Computed values

## fluorinated monoclinic ZrO2(-111), with 18.0 F per nm², etch step *ZrF5 + HF(g) → *ZrF5-F + H (on 1 O) (HF splitting its H-F bond), 1.33 nm² cell
HSE06-D3(BJ)//r2SCAN+rVV10 results
remark: not checked against measurements; a lower path may exist; a surface atom is also pulled from its site; the surface is metastable, as it has a lower form
activation barrier (from the adsorbed state): 1.63 eV
transition-state energy (relative to the separated reactants): 0.96 eV
reverse barrier: 0.32 eV

## Si(111) terminated with one H per outermost Si atom, etch step (*Si)GeCl3 + H(g) → *Si• + GeHCl3(g) (H• breaking the last Ge-Si back bond, from the Ge side), 1.15 nm² cell
RPBE//r2SCAN+rVV10 results
remark: r2SCAN+rVV10 missed its lab check on barriers; its electronic state is in doubt; semilocal DFT tends to lower or remove radicals' barriers; the saddle covers only a later part of the step
activation barrier (from the start of the path): 0.17 eV
overall barrier (largest rise from any state to a later one, desorption included): 0.17 eV

## α-cristobalite SiO2(101) slab terminated by 4.9 single Si–OH groups per nm² of surface, etch step (*NH)2(*O)SiF + HCl(g) → (*NH)2SiClF + *OH (HCl breaking the Si-O back bond; NH in place of two of the site's O neighbours), 1.63 nm² cell
r2SCAN+rVV10 results
remark: this method missed its lab check on barriers
activation barrier (from the adsorbed state): 1.98 eV
transition-state energy (relative to the separated reactants): 1.48 eV
reverse barrier: 1.09 eV

## adsorbate-free InAs(110), reaction Bi (adatom) + As (top layer) → Bi (top layer) + As (adatom) (an adatom's exchange into the top layer), 1.57 nm² cell
r2SCAN+rVV10 results
remark: not checked against measurements; a lower path may exist
activation barrier: 1.16 eV
reverse barrier: 0.56 eV

## amorphous Si3N4 with 4.3×10¹⁴ cm⁻² NH2 and 4.3×10¹⁴ cm⁻² NH, reaction BuNH2 → C4H10N* + H* (by N-H scission, opening one of the surface's Si-N bonds; BuNH2 = butylamine), 1.16 nm² cell
rev-vdW-DF2//r2SCAN+rVV10 results
remark: r2SCAN+rVV10 missed its lab check on barriers; its edge-sharing tetrahedra may be unusually reactive; one patch of a glass that a learned potential made; the slab has a lower form
activation barrier (from the adsorbed state): 1.51 eV
transition-state energy (relative to the separated reactants): 0.70 eV

## AlN(0001), with NH2 on three in four of the top Al atoms and NH3 on the rest, reaction MoO2Br2 → MoO2Br2* (in which the surface's N-H bond parts), 1.00 nm² cell
optB88-vdW//r2SCAN+rVV10 results
remark: r2SCAN+rVV10 missed its lab check on barriers; includes a surface proton's move; the polar slab has an unscreened field
activation barrier (from the adsorbed state): 0.74 eV

## otherwise hydrogen-covered germanium (110) surface, reaction Al(CH3)3(g) → Al(CH3)2* + CH3* (dissociative adsorption) at two bonded surface atoms (bare Ge and bare Ge), 1.36 nm² cell
rev-vdW-DF2//r2SCAN+rVV10 results
remark: r2SCAN+rVV10 missed its lab check on barriers; the saddle may be that of another motion
activation barrier (from the adsorbed state): 0.09 eV
transition-state energy (relative to the separated reactants): -0.49 eV
reverse barrier: 1.03 eV
overall barrier (largest rise from any state to a later one): 0.09 eV

## bare W(110) slab, reaction MoCl5 → MoCl4* + Cl* at a full inhibitor layer of butyltrihydroxysilane (bound by Si(nBu)(OH)3 → SiC4H11O3* + ½ H2; 5.4 per nm²), 1.48 nm² cell
rev-vdW-DF2//r2SCAN+rVV10 results
remark: not checked against measurements; from a constrained structure, not a true saddle; the adsorbed precursor is ionized, so this holds only at about one per cell; the inhibitors move aside, over an unknown barrier
activation barrier (from the adsorbed state): 5.75 eV

## amorphous HfO2 with 6.7×10¹⁴ OH/cm², reaction benzotriazole → C6H4N3* + H* (by N-H scission), 1.19 nm² cell
HSE06-D3(BJ)//r2SCAN+rVV10 results
remark: r2SCAN+rVV10 missed its lab check on barriers; one patch of a glass that a learned potential made
activation barrier (from the adsorbed state): 0.18 eV
transition-state energy (relative to the separated reactants): -1.53 eV

## Si(001)-(2×1)-H surface with the in-plane lattice strained +1.5% from its unstrained value, reaction Sn (second layer) + Si (top layer) → Sn (top layer) + Si (second layer) (direct exchange between the top two layers; the two bonded atoms swap places directly, with no adatom or vacancy to help), 2.44 nm² cell
rev-vdW-DF2//r2SCAN+rVV10 results
remark: not checked against measurements
activation barrier: 2.50 eV
reverse barrier: 2.42 eV

## otherwise clean GaN(11-20), reaction OH* → O* + H* (decomposition of an adsorbed fragment; the group's H moves to a surface N atom that is three or more bonds from its site, and its O atom bonds to a surface Ga atom that is two bonds from its site) at two bonded surface atoms (Ga-OH and N-H), 1.14 nm² cell
HSE06-D3(BJ)//r2SCAN+rVV10 results
remark: r2SCAN+rVV10 missed its lab check on barriers
activation barrier (from the start of the path): 1.50 eV
reverse barrier: 0.11 eV

## uncovered Ru(0001) surface, reaction MoCl4* → MoCl3* + Cl* (further dissociation; following MoCl5 → MoCl4* + Cl*; the grafted Mo is bonded to one Ru of the surface), 1.01 nm² cell
rev-vdW-DF2//r2SCAN+rVV10 results
remark: not checked against measurements
activation barrier: 0.07 eV

## Cl-covered Si(001)-2×1, reaction GeH4(g) + Cl* → H* + GeH3Cl(g) (exchange with a surface group; the two bonds swap partners) at a surface Ge atom next to Si, 2.36 nm² cell
RPBE//r2SCAN+rVV10 results
remark: not checked against measurements
activation barrier (from the adsorbed state): 1.97 eV
transition-state energy (relative to the separated reactants): 2.05 eV
reverse barrier (from the adsorbed products): 1.19 eV
overall barrier (largest rise from any state to a later one, desorption included): 2.05 eV

## H-covered Si(001)-2×1, strained by +3.0% in its plane, reaction C (second layer) + Si (top layer) → C (top layer) + Si (second layer) (direct exchange between the top two layers; the two bonded atoms swap places directly, with no adatom or vacancy to help), 2.51 nm² cell
rev-vdW-DF2//r2SCAN+rVV10 results
remark: not checked against measurements; a spin crossing wasn't calculated; a structure isn't fully relaxed; its electronic state is in doubt
activation barrier: 2.61 eV
reverse barrier: 3.20 eV

## Si0.75Ge0.25(001)-(2×1) with H background coverage around the reaction site, fully strained to Si (−1.0%), reaction Si2H6(g) → SiH3* + SiH3* (dissociative adsorption) at the two atoms of one dimer (bare Ge and bare Ge), 2.36 nm² cell
RPBE//r2SCAN+rVV10 results
remark: r2SCAN+rVV10 missed its lab check on barriers; one random arrangement of the alloy
activation barrier (from the adsorbed state): 0.65 eV
transition-state energy (relative to the separated reactants): 0.86 eV
reverse barrier: 2.13 eV
overall barrier (largest rise from any state to a later one): 0.86 eV

## 5-fold site on the ScF3(100) surface, ligand transfer F* + HCl → Cl* + HF, which hands Cl to a top Sc atom (originally bonded to 5 F), 1.62 nm² cell
rev-vdW-DF2//r2SCAN+rVV10 results
remark: r2SCAN+rVV10 missed its lab check on barriers; a barrierless path may exist; a higher saddle may lie on the way; a lower path may exist; the saddle covers only a later part of the step; the saddle may be that of another motion
activation barrier (from the start of the path): 0.75 eV
transition-state energy (relative to the separated reactants): -0.08 eV
overall barrier (largest rise from any state to a later one, desorption included): 0.96 eV

## otherwise bare Si(001)-2×1 surface with a full top layer of As atoms, reaction Sb (adatom) + As (top layer) → Sb (top layer) + As (adatom) (an adatom's exchange into the top layer), 2.36 nm² cell
rev-vdW-DF2//r2SCAN+rVV10 results
remark: not checked against measurements; a lower path may exist
activation barrier: 1.32 eV
reverse barrier: 0.21 eV

## hydroxylated tetragonal SrTiO3(001), SrO-ended, with 3.3 OH that bridge two Sr and 3.3 lattice OH per nm², etch step *Sr + *OH + HF(g) + NH3(g) → *Sr-F + H2O(g) + NH3(g) (HF turning OH into H2O, with NH3 as the proton's relay, with its F going to Sr), 1.21 nm² cell
RPBE//r2SCAN+rVV10 results
remark: not checked against measurements; a barrierless path may exist; a higher saddle may lie on the way; the saddle covers only a later part of the step; the saddle may be that of another motion; the surface is metastable, as it has a lower form
activation barrier (from the start of the path): -0.06 eV
transition-state energy (relative to the separated reactants): -0.95 eV
overall barrier (largest rise from any state to a later one, desorption included): 0.54 eV

## amorphous Al2O3 with 7.2×10¹⁴ OH/cm², reaction ZnEt2 → ZnEt* + Et* (ZnEt2 = diethylzinc), 1.11 nm² cell
ωB97M-V//r2SCAN+rVV10 results
remark: r2SCAN+rVV10 missed its lab check on barriers; a higher saddle may lie on the way; a lower path may exist; one patch of a glass that a learned potential made; other bonds change too; the slab has a lower form
activation barrier (from the adsorbed state): 1.25 eV
transition-state energy (relative to the separated reactants): 0.10 eV

## glassy Al2SiO5, reaction Si-O + NH3 → Si-NH2 + H-O of one molecule with one Si-O bond, at one 1.61 Å bond picked for a low transition state, with the attacked Si bonded to 4 O, and the leaving O to 1 Si and 1 Al at an angle of 122° to the bond
rev-vdW-DF2 on r2SCAN+rVV10 geometries results
remark: barely checked against measurements; a learned potential made the glass; other bonds change too; probably about 0.2 eV too low, to judge by coupled cluster on molecules; the search is unsure in glasses with a metal; includes the molecule's move from another atom, where it may react more easily; the attacked bond doesn't fully break
activation barrier (from the molecule's lowest state beside the bond): 1.41 eV

## amorphous Ta2O5 with 4.7 OH per nm², reaction O-H* + HfCpCl3 → O-Hf(C5H5)Cl2* + HCl (HfCpCl3 = trichloro(cyclopentadienyl)hafnium), 1.27 nm² cell
optB88-vdW//r2SCAN+rVV10 results
remark: r2SCAN+rVV10 missed its lab check on barriers; includes a surface proton's move; one patch of a glass that a learned potential made; other bonds change too; the slab has a lower form
activation barrier (from the adsorbed state): 0.88 eV

## clean rutile TiO2(110) surface, etch step SOCl2(g) → Cl (on 1 Ti) + SOCl (on 1 O and 1 Ti) (SOCl2 breaking its S-Cl bond), 1.15 nm² cell
RPBE//r2SCAN+rVV10 results
remark: not checked against measurements; sensitive to the slab's thickness
activation barrier (from the adsorbed state): 0.46 eV
transition-state energy (relative to the separated reactants): 0.74 eV
reverse barrier: 1.15 eV
overall barrier (largest rise from any state to a later one): 0.74 eV

## bare TiN(100), reaction butanal → C4H7O* + H* (by C-H scission, with the H going to the surface's N), 1.16 nm² cell
rev-vdW-DF2//r2SCAN+rVV10 results
remark: r2SCAN+rVV10 missed its lab check on barriers; the path was followed in a higher electronic state
activation barrier (from the adsorbed state): 1.07 eV
transition-state energy (relative to the separated reactants): -0.12 eV

## organosilicate glass (SiCOH) with one methyl group to each Si (modelled as Si22C22O33H66), reaction Si-O + HCl → Si-Cl + H-O of one molecule with one Si-O bond, at the bond with the lowest transition state found
r2SCAN on r2SCAN+rVV10 geometries results
remark: barely checked against measurements; the glass is a bond-switching model; probably about 0.2 eV too low, to judge by coupled cluster on molecules
activation barrier (from the molecule's lowest state beside the bond): 1.32 eV